First-principles data

formula  system  method  remark  average static electronic dipole polarizability [Å³]
gaseous Ti(tBu)Cl3  name: (tert-butyl)trichlorotitanium  ωB97M-V without VV10//ωB97X-D3(BJ)  not checked against measurements  19.5
gaseous ZnH(SiH3)  name: hydrido(silyl)zinc  ωB97M-V without VV10//ωB97X-D3(BJ)  not checked against measurements  8.98
gaseous Ti(NHMe)(OMe)3  name: trimethoxo(methylamido)titanium  ωB97M-V without VV10//ωB97X-D3(BJ)  not checked against measurements  17.2
gaseous SnF3(OH)  name: trifluoro(hydroxo)tin  ωB97M-V without VV10//ωB97X-D3(BJ)  not checked against measurements  5.66
gaseous TaH2F  name: fluorodihydridotantalum  ωB97M-V without VV10//ωB97X-D3(BJ)  not checked against measurements  7.61
gaseous Zn(acac)  name: (acetylacetonato)zinc  ωB97M-V without VV10//ωB97X-D3(BJ)  not checked against measurements  15.7
gaseous Cu(acac)(N2)  name: (acetylacetonato)(dinitrogen)copper  ωB97M-V without VV10//ωB97X-D3(BJ)  not checked against measurements  16.4
gaseous Ru(C2Me2)(CO)3  name: (2-butyne)tricarbonylruthenium  ωB97M-V without VV10//ωB97X-D3(BJ)  not checked against measurements  19.8
gaseous P(SiH3)2  name: bis(silyl)phosphorus  ωB97M-V without VV10//ωB97X-D3(BJ)  not checked against measurements  12.8
gaseous Mo(cod)(CO)3  name: tricarbonyl(1,5-cyclooctadiene)molybdenum  ωB97M-V without VV10//ωB97X-D3(BJ)  not checked against measurements  27.3
gaseous ZrFCl2  name: dichlorofluorozirconium  ωB97M-V without VV10//ωB97X-D3(BJ)  not checked against measurements  10.5
gaseous In(NHMe)3  name: tris(methylamido)indium  ωB97M-V without VV10//ωB97X-D3(BJ)  not checked against measurements  15.2
gaseous SiF3(SMe)  name: trifluoro(methanethiolato)silane  ωB97M-V without VV10//ωB97X-D3(BJ)  not checked against measurements  8.23
gaseous SnMe2F  name: fluorodimethyltin  ωB97M-V without VV10//ωB97X-D3(BJ)  not checked against measurements  10.4
gaseous MnO3Cl  name: chlorotrioxomanganese  ωB97M-V without VV10//ωB97X-D3(BJ)  not checked against measurements  8.41
gaseous BH2(NH2)  name: aminoborane  ωB97M-V without VV10//ωB97X-D3(BJ)  not checked against measurements  3.96
gaseous CdI2  name: cadmium diiodide  ωB97M-V without VV10//ωB97X-D3(BJ)  not checked against measurements  15.7
gaseous Ru(CO)3(NH3)  name: amminetricarbonylruthenium  ωB97M-V without VV10//ωB97X-D3(BJ)  not checked against measurements  14.8
gaseous SnFI2  name: fluorodiiodotin  ωB97M-V without VV10//ωB97X-D3(BJ)  not checked against measurements  17.4
gaseous TaCl2(OMe)  name: dichloro(methoxo)tantalum  ωB97M-V without VV10//ωB97X-D3(BJ)  not checked against measurements; spin-contaminated  14.2
gaseous GaMe3(OH2)  name: aquatrimethylgallium  ωB97M-V without VV10//ωB97X-D3(BJ)  not checked against measurements  11.6
gaseous TiCpCl2  name: dichloro(cyclopentadienyl)titanium  ωB97M-V without VV10//ωB97X-D3(BJ)  not checked against measurements  16.6
gaseous In(SiH3)  name: (silyl)indium  ωB97M-V without VV10//ωB97X-D3(BJ)  not checked against measurements  13.1
gaseous Pd(OAc)2  name: bis(acetato)palladium  ωB97M-V without VV10//ωB97X-D3(BJ)  not checked against measurements  14.1